1. bixbyite Y₂O₃, Al_Y-v_O, in its lowest form at each charge: hybrid DFT (HSE06) (remark: the supercell may bias an open shell's anisotropy; not checked against measurements) change in formation energy at a hydrostatic volume change of -1.5% (charge +1, Fermi level at the valence band top) -205 meV, change in formation energy at a hydrostatic volume change of +1.5% (charge +1, Fermi level at the valence band top) 185 meV, change in formation energy at -2% biaxial strain in the (001) plane in the most favourable orientation (charge +1, Fermi level at the valence band top) -300 meV, change in formation energy at +2% biaxial strain in the (001) plane in the most favourable orientation (charge +1, Fermi level at the valence band top) 258 meV, change in formation energy at -1% strain under uniaxial stress along [110] in the most favourable orientation (charge +1, Fermi level at the valence band top) -71 meV, change in formation energy at +1% strain under uniaxial stress along [110] in the most favourable orientation (charge +1, Fermi level at the valence band top) 32 meV
2. amorphous In-Ga oxide (In:Ga = 1:5), Ga atom (bonded to 5 O at 1.88 to 2.08 Å), defect-free, quenched sample 8: HSE06 on r2SCAN geometries (remark: such values missed their lab check; a learned potential made the glass) quadrupole coupling C_Q of ⁷¹Ga -13.8 MHz